## Sr2CaO3 in P-3m1, No. 164
PBEsol+D3 results
remark: doubtful: it includes the strain energy of another functional's geometry
formation energy: -2.92 eV per atom